## C₂N₂TaTi₃ (space group R3̄m)
PBEsol results
density of states within about 0.2 eV of the Fermi level: 0.348 states/eV per atom

## beta-zirconium monosilicide, under uniaxial strain of +1.5% in the [100] direction
r2SCAN-L results
density of states within about 0.2 eV of the Fermi level: 0.273 states/eV per atom
mean Fermi velocity: 4.636 10⁵ m/s
energy relative to the unstrained cell: 1.985 meV/atom
uniaxial stress, positive in tension: 2.493 GPa

## Hf6C (space group P-31m)
LDA results
density of states within about 0.2 eV of the Fermi level: 0.728 states/eV per atom

## AlGeLaPt (space group Cmcm)
PBEsol results
density of states within about 0.2 eV of the Fermi level: 0.627 states/eV per atom

## SiTe (silicon monotelluride) (space group P6₃mc)
r2SCAN+rVV10 results
density of states within about 0.2 eV of the Fermi level: 0.392 states/eV per atom
mean Fermi velocity: 3.234 10⁵ m/s
energy relative to the Cmc21 structure: 512.5 meV/atom

## FeP₄V₃ (space group Pm)
PBEsol results
density of states within about 0.2 eV of the Fermi level: 0.690 states/eV per atom
spin polarisation near the Fermi level: -3.88 %
largest spin moment on one atom: 0.681 μB

## FeIr₃Ta₂ (space group Cmmm)
TM results
density of states within about 0.2 eV of the Fermi level: 0.440 states/eV per atom

## WC-type niobium mononitride, shear strain of +1.5% between the [11̄00] and [0001] directions
r²SCAN results
density of states within about 0.2 eV of the Fermi level: 0.090 states/eV per atom
energy relative to the unstrained cell: 1.748 meV/atom
shear stress: 3.400 GPa

## Ge₂Se₆Te (space group C2/m), +1.6% biaxial strain parallel to (010), zero out-of-plane strain
rev-vdW-DF2 results
density of states within about 0.2 eV of the Fermi level: 0.225 states/eV per atom
energy relative to the unstrained cell: 2.538 meV/atom
mean in-plane stress, positive in tension: 1.089 GPa

## La₂NiO₆V (space group R3̄)
PBEsol results
remark: not the ground state
density of states within about 0.2 eV of the Fermi level: 0.563 states/eV per atom
spin polarisation near the Fermi level: 46.84 %
largest spin moment on one atom: 1.401 μB

## ScHf3C2S2 (space group P3m1)
WC results
density of states within about 0.2 eV of the Fermi level: 0.326 states/eV per atom

## Mg4InSe5 (space group I4/mmm)
PBEsol results
density of states within about 0.2 eV of the Fermi level: 0.064 states/eV per atom

## GeMn₂Si (space group P2₁), (001)-plane biaxial strain: -0.8%
PBEsol results
density of states within about 0.2 eV of the Fermi level: 0.679 states/eV per atom
spin polarisation near the Fermi level: -42.49 %
largest spin moment on one atom: 1.072 μB
energy relative to the unstrained cell: 2.156 meV/atom
mean in-plane stress, positive in tension: -3.579 GPa

## C₃Cr₂V₂ (space group C2/m), +1.5% biaxial strain parallel to (001), zero out-of-plane strain
TM results
density of states within about 0.2 eV of the Fermi level: 0.688 states/eV per atom

## MnPtZn₂ (space group I4/mmm), under 3 GPa
PBEsol+SOC results
density of states within about 0.2 eV of the Fermi level: 0.309 states/eV per atom
largest spin moment on one atom: 3.474 μB
largest orbital moment on one atom, in size: 0.036 μB

## CuPd₅Sn₄ (space group P4/mmm)
PBEsol results
density of states within about 0.2 eV of the Fermi level: 0.425 states/eV per atom

## AgCu3Al6 (space group P3m1)
PBEsol results
density of states within about 0.2 eV of the Fermi level: 0.265 states/eV per atom

## As₃Ba₂Pd₂Pt₂ (space group I4̄m2)
PBEsol results
density of states within about 0.2 eV of the Fermi level: 0.441 states/eV per atom
shear modulus (Hill average): 37.78 GPa
Young's modulus (Hill average): 100.7 GPa
elastic constant C11: 144.7 GPa
elastic constant C12: 72.68 GPa
elastic constant C13: 76.35 GPa

## ZrTe₂ (zirconium ditelluride) (space group P6₃mc)
LDA results
density of states within about 0.2 eV of the Fermi level: 0.334 states/eV per atom

## As₄BeCdPb₂ (space group I4̄), under uniaxial strain of -3.6% in the [110] direction
r²SCAN results
density of states within about 0.2 eV of the Fermi level: 0.058 states/eV per atom
energy relative to the unstrained cell: 8.656 meV/atom
uniaxial stress, positive in tension: -2.894 GPa

## Hf₂MoPb (space group P4/mmm)
LDA results
density of states within about 0.2 eV of the Fermi level: 0.486 states/eV per atom
mean Fermi velocity: 4.421 10⁵ m/s

## GdPtSi (space group I4₁md)
LDA+U+SOC results
density of states within about 0.2 eV of the Fermi level: 0.610 states/eV per atom
largest spin moment on one atom: 6.881 μB
largest orbital moment on one atom, in size: 0.007 μB

## PdZr₃ (space group Pm3̄n)
TM results
density of states within about 0.2 eV of the Fermi level: 1.229 states/eV per atom

## GaHg₃Sr₄ (space group Pmm2)
v2-sregTM results
density of states within about 0.2 eV of the Fermi level: 0.911 states/eV per atom